Calculated properties

compound  symmetry  theory  formation energy per atom [eV/atom]
MnRhPdGa  F-43m  PET-OMat-S (machine-learned potential)  -0.49